Simulation summary

Task: estimate the HSE06+D3 result for Pt3SeS5 (space group Cm, monoclinic).
Answer: lattice constant a 18.50 Å, lattice constant b 3.559 Å, lattice constant c 5.189 Å, density 8.014 g/cm³, mean distance to the nearest neighbour 2.380 Å and β of the conventional cell 90.07 °

Task: estimate the HSE06 result for a Ge-for-Ta substitution in trirutile zinc tantalate (substitution level 1/8).
Answer: computed widest gap near the Fermi level 4.329 eV and computed gap between filled and empty levels 0.000 eV
Experimentally, undoped ZnTa2O6 (Pbcn) has a band gap of 4.36 eV.

Q: What does rev-vdW-DF2 give for MgGaAlSe2STe (space group P1) (remark: doubtful)?
A: The hole mass (harmonic mean over directions) is 1.098 m_e.

Task: estimate the HSE06 result for the (100) surface of LaCoPO (space group P4/nmm) (7.8 Å film) (remark: doubtful: a missing or small moment may come from starting with too little spin, or none).
Answer: largest spin moment on one atom 0.000 μB